DFT results

Ga₄Se₃S (No. 186) by MACE-MPA-0+D3(BJ) (machine-learned potential) -> G_VRH 21.26 GPa, E_Hill 53.29 GPa, C11 96.16 GPa, C12 29.85 GPa, C13 11.95 GPa, C33 48.62 GPa
hafnium palladium oxide (HfPd₂O₆) (No. 162) by MACE-MPA-0+D3(BJ) (machine-learned potential) -> G_VRH 77.07 GPa, E_Hill 205.2 GPa, C11 320.0 GPa, C12 167.2 GPa, C13 168.3 GPa, C33 215.9 GPa
CsKCdPb intermetallic (No. 40) by DFT-PBEsol -> G_VRH 5.65 GPa, E_Hill 14.75 GPa, Hill-averaged Poisson ratio 0.305, polycrystalline longitudinal sound velocity 2.030 km s⁻¹, isotropic aggregate V_S 1.076 km s⁻¹
yttrium zirconium selenide (Y₂Zr₂Se₇) (No. 12) by MACE-MPA-0 (machine-learned potential) -> G_VRH 11.61 GPa, E_Hill 31.05 GPa, Hill-averaged Poisson ratio 0.337, polycrystalline longitudinal sound velocity 3.372 km s⁻¹, isotropic aggregate V_S 1.673 km s⁻¹, Debye characteristic temperature from elastic data 173.9 K
MgSn2As2 (R-3m) by PET-MAD-S 1.6 (machine-learned potential) -> G_VRH 26.36 GPa, E_Hill 65.83 GPa, C11 91.05 GPa, C12 28.44 GPa, C13 26.85 GPa, C33 56.81 GPa
zirconium iron silicide (ZrFeSi) (No. 129), at the lattice parameters of LuFeSi by MACE-MPA-0 (machine-learned potential) -> G_VRH 49.09 GPa, E_Hill 120.8 GPa, C11 129.7 GPa, C12 5.20 GPa, C13 85.43 GPa, C33 171.2 GPa
HgAlGaSe2Te2 (C2) by MACE-MPA-0+D3(BJ) (machine-learned potential) -> G_VRH 18.16 GPa, E_Hill 46.79 GPa, Hill-averaged Poisson ratio 0.288, polycrystalline longitudinal sound velocity 3.238 km s⁻¹, isotropic aggregate V_S 1.766 km s⁻¹, Debye characteristic temperature from elastic data 191.0 K
mercury zinc telluride (Hg₃ZnTe₄) (No. 7) by MACE-MPA-0 (machine-learned potential) -> G_VRH 15.11 GPa, E_Hill 39.78 GPa, largest normal-mode wavenumber at the simulation cell's Brillouin-zone center 149.6 cm⁻¹, energy difference ΔE with respect to the I4̄2m ordered configuration 3.518 meV atom⁻¹, Hill-averaged Poisson ratio 0.317, polycrystalline longitudinal sound velocity 2.845 km s⁻¹
GaBN₂ (No. 160) by PET-OMat-S (machine-learned potential) -> G_VRH 116.2 GPa, E_Hill 298.2 GPa, C11 342.4 GPa, C12 190.9 GPa, C13 94.69 GPa, C33 639.3 GPa
IrCo₂CuGa₄ intermetallic (No. 166) by MACE-MPA-0 (machine-learned potential) -> G_VRH 31.17 GPa, E_Hill 87.98 GPa, C11 230.8 GPa, C12 139.3 GPa, C13 118.8 GPa, C33 276.3 GPa
CoPt intermetallic (No. 164) by EAM (force field) -> G_VRH 63.84 GPa, E_Hill 175.3 GPa, C11 329.5 GPa, C12 210.1 GPa, C13 172.5 GPa, C33 309.2 GPa; vs measured: CoPt (phase not stated): Young's modulus = 196.13 GPa (tempered after quenching, partly ordered)
CdHgSSe (No. 119) by PET-OMat-S (machine-learned potential) -> G_VRH 15.62 GPa, E_Hill 42.16 GPa, largest normal-mode wavenumber at the simulation cell's Brillouin-zone center 252.3 cm⁻¹, energy difference ΔE with respect to the Pmm2 ordered configuration -0.791 meV atom⁻¹, Hill-averaged Poisson ratio 0.349, polycrystalline longitudinal sound velocity 3.298 km s⁻¹
niobium germanide (Nb₃Ge₂) (No. 127) by PET-OMat-S (machine-learned potential) -> G_VRH 62.60 GPa, E_Hill 167.7 GPa, C11 226.2 GPa, C12 182.6 GPa, C13 127.1 GPa, C33 243.7 GPa
Ta₃Si₅C₈ (No. 156) by PET-OMat-S (machine-learned potential) -> G_VRH 99.14 GPa, E_Hill 253.9 GPa, C11 358.8 GPa, C12 95.37 GPa, C13 109.0 GPa, C33 394.2 GPa
TaPt₂Al₃ intermetallic (No. 123) by PET-OMat-S (machine-learned potential) -> G_VRH 42.17 GPa, E_Hill 116.8 GPa, C11 207.7 GPa, C12 139.8 GPa, C13 162.2 GPa, C33 187.7 GPa
InAl₃P₃As (No. 156) by GFN1-xTB (tight binding) -> G_VRH 28.53 GPa, E_Hill 75.14 GPa, C11 107.3 GPa, C12 53.05 GPa, C13 39.60 GPa, C33 137.4 GPa